{"formula": "SiF2N(CH3)2(ads) → SiFN(CH3)2(ads) + F(ads) on NiSi(010) (Ni/Si termination, b < a < c)", "xc": "rev-vdW-DF2", "silicon-fluorine distance in the activated complex (bond being broken) [angstrom]": 2.34, "rigid-slab imaginary frequency at the first-order saddle point, given as a positive number [cm-1]": 93, "net Bader charge of the adsorbate at the transition state [e]": -0.77, "ZPE difference between transition state and initial state [eV]": -0.03}